Simulation summary

With mBEEF, we obtain for a (010) film of Fe₂CoPt₃ (~11 Å slab cut parallel to the {110} planes of the tetragonal parent structure) an electron work function of 5.0 eV.
Calculations on a neutral interstitial hydrogen atom in CrIr₂Zn [#123] (cell size N_atoms = 32) with DFT-PBEsol yield a mean density of states in a window of roughly ±0.4 eV centred on EF of 0.688 states/eV per atom.